Simulation summary

Task: estimate the DFT-LDA result for L12 TiPt3 (Pm-3m) (remark: doubtful).
Answer: density of states within about 0.2 eV of the Fermi level 0.455 states/eV per atom